formula  system  theory  remark  result
Si3Ge (P-4m2) at a substitutional Te doping level of 1.5×10²¹/cm³ (12.5% of Ge positions)  ordered alloy, periodically repeated neutral dopants, lattice constants fixed at the undoped r2SCAN values, no SOC  LAK on r2SCAN geometries  the same calculation in HSE06 missed its lab check  computed band-gap change ΔEg for jellium electron doping of the pure host to the same carrier concentration -0.006 eV
3C-SiC:P (F-43m, [P] = 1.5×10²¹ cm⁻³, 3.12% of Si sites)  periodically repeated neutral dopants, lattice constants fixed at the undoped r2SCAN values, no SOC  TASK on r2SCAN geometries  the same calculation in HSE06 missed its lab check  computed band-gap change ΔEg for jellium electron doping of the pure host to the same carrier concentration -0.045 eV; optical effective mass of the undoped host with the same number of electrons added in a jellium background 0.346 mₑ; unscreened ħω_p (undoped host, same electron count, jellium background) 2.45 eV
Nb-doped 2H-MoSe2 (P63/mmc) with 4.17% of Mo sites substituted (6.7×10²⁰ cm⁻³)  bulk layered material, ordered neutral dopants, lattice constants fixed at pristine r2SCAN+rVV10 values, SOC neglected  HSE06 on r2SCAN+rVV10 geometries  this method missed its lab check  computed hole-induced band gap change in the pristine host (jellium model, equal carrier density) -0.033 eV
S-doped InP (F-43m, 7.3×10²⁰ cm⁻³, 3.7% of P sites substituted)  periodic impurity array (q = 0), undoped r2SCAN+rVV10 latt. params., w/o SOC  LAK on r2SCAN geometries  the same calculation in HSE06 missed its lab check  computed band-gap change ΔEg for jellium electron doping of the pure host to the same carrier concentration -0.006 eV
SiGe (F-43m) with P on 6.25% of the Si sites (1.5×10²¹ cm⁻³)  ordered alloy, periodic array of neutral dopants, at the undoped r2SCAN lattice, no spin-orbit coupling  HSE06 on r2SCAN geometries  this method missed its lab check  computed band-gap change ΔEg for jellium electron doping of the pure host to the same carrier concentration -0.057 eV
heavily Bi-doped Si3Ge (P-4m2) with 2.08% substitution on the Ge sublattice (2.5×10²⁰ cm⁻³)  ordered alloy, periodically repeated neutral dopants, lattice constants fixed at the undoped r2SCAN values, no SOC  TASK on r2SCAN geometries  the same calculation in HSE06 missed its lab check  computed band-gap change ΔEg for jellium electron doping of the pure host to the same carrier concentration -0.010 eV
Ge (Fd-3m) with In on 0.781% of the Ge sites (3.4×10²⁰ cm⁻³)  periodic array of neutral dopants, at the undoped r2SCAN lattice, no spin-orbit coupling, conduction band edge taken at L  TASK on r2SCAN geometries  the same calculation in HSE06 missed its lab check; the band edge that is followed isn't the host's outermost in this method  computed hole-induced band gap change in the pristine host (jellium model, equal carrier density) 0.004 eV
P63mc 4H-SiC with 2.08% Sb occupancy of the C sublattice (1.0×10²¹ cm⁻³)  ordered array of neutral impurities on hexagonal (h) sites, 4 nearest-neighbor Si, pure host's r2SCAN lattice, local symmetry 3m, spin-orbit coupling neglected  TASK on r2SCAN geometries  the same calculation in HSE06 missed its lab check; another form is close in energy, and other methods may prefer it  computed band-gap change ΔEg for jellium electron doping of the pure host to the same carrier concentration -0.026 eV; optical effective mass of the undoped host with the same number of electrons added in a jellium background 0.417 mₑ; unscreened ħω_p (undoped host, same electron count, jellium background) 1.83 eV
Si-doped InAs (F-43m, 5.6×10²⁰ cm⁻³, 3.12% of In sites substituted)  periodic impurity array (q = 0), undoped r2SCAN+rVV10 latt. params., w/o SOC  r2SCAN  the same calculation in HSE06 missed its lab check  computed band-gap change ΔEg for jellium electron doping of the pure host to the same carrier concentration -0.008 eV
Ge (Fd-3m) with Tl on 1.56% of the Ge sites (6.8×10²⁰ cm⁻³)  periodic array of neutral dopants, at the undoped r2SCAN lattice, no spin-orbit coupling, conduction band edge taken at L  HSE06 on r2SCAN geometries  this method missed its lab check; the band edge that is followed isn't the host's outermost in this method  computed hole-induced band gap change in the pristine host (jellium model, equal carrier density) -0.015 eV
SnO2 (tetragonal, P42/mnm) with 1.56% Cl occupancy of the O site (8.6×10²⁰ cm⁻³)  neutral dopants in a periodic supercell, undoped r2SCAN lattice parameters, C2v site symmetry, without SOC  TASK on r2SCAN geometries  the same calculation in HSE06 missed its lab check; another form is close in energy, and other methods may prefer it  computed band-gap change ΔEg for jellium electron doping of the pure host to the same carrier concentration -0.013 eV; blue shift of the absorption edge of the undoped host at the same electron concentration in jellium 1.193 eV; optical effective mass of the undoped host with the same number of electrons added in a jellium background 0.387 mₑ; unscreened ħω_p (undoped host, same electron count, jellium background) 1.75 eV
bulk Si (Fd-3m) containing Te_Si defects at a site fraction of 0.781% (3.9×10²⁰ cm⁻³)  periodically repeated neutral dopants, lattice constants fixed at the undoped r2SCAN values, no SOC  HSE06 on r2SCAN geometries  this method missed its lab check  computed band-gap change ΔEg for jellium electron doping of the pure host to the same carrier concentration -0.027 eV; optical effective mass of the undoped host with the same number of electrons added in a jellium background 0.350 mₑ; unscreened ħω_p (undoped host, same electron count, jellium background) 1.75 eV
Ge-doped InAs (F-43m, 6.6×10²⁰ cm⁻³, 3.7% of As sites substituted)  periodic impurity array (q = 0), undoped r2SCAN+rVV10 latt. params., w/o SOC  LAK on r2SCAN geometries  the same calculation in HSE06 missed its lab check  computed hole-induced band gap change in the pristine host (jellium model, equal carrier density) 0.006 eV; optical gap widening in a charged cell of the undoped host with as many holes and a uniform negative background 0.387 eV; optical mass of the pristine host at the same hole density with compensating jellium 0.497 mₑ; unscreened free-carrier plasma energy of the dopant-free host under p-type jellium doping to the same carrier concentration 1.35 eV
Ge (Fd-3m) with Te on 1.85% of the Ge sites (8.1×10²⁰ cm⁻³)  periodic array of neutral dopants, at the undoped r2SCAN lattice, no spin-orbit coupling, conduction band edge taken at L  HSE06 on r2SCAN geometries  this method missed its lab check; the band edge that is followed isn't the host's outermost in this method  computed band-gap change ΔEg for jellium electron doping of the pure host to the same carrier concentration -0.067 eV
P63mc 4H-SiC with 2.08% In occupancy of the Si sublattice (1.0×10²¹ cm⁻³)  ordered array of neutral impurities on hexagonal (h) sites, 4 nearest-neighbor C, pure host's r2SCAN lattice, local symmetry 3m, spin-orbit coupling neglected  r2SCAN  the same calculation in HSE06 missed its lab check; another form is close in energy, and other methods may prefer it  computed hole-induced band gap change in the pristine host (jellium model, equal carrier density) 0.025 eV; optical mass of the pristine host at the same hole density with compensating jellium 1.08 mₑ; unscreened free-carrier plasma energy of the dopant-free host under p-type jellium doping to the same carrier concentration 1.13 eV
Al-doped InGaZnO4 (R3m, 25% of Zn sites substituted, 3.1×10²¹ cm⁻³)  crystal with separate Ga and Zn layers, neutral dopants in a periodic supercell, undoped r2SCAN lattice parameters, without SOC  TASK on r2SCAN geometries  the same calculation in HSE06 missed its lab check  computed band-gap change ΔEg for jellium electron doping of the pure host to the same carrier concentration -0.074 eV; blue shift of the absorption edge of the undoped host at the same electron concentration in jellium 1.866 eV; optical effective mass of the undoped host with the same number of electrons added in a jellium background 0.649 mₑ; unscreened ħω_p (undoped host, same electron count, jellium background) 2.55 eV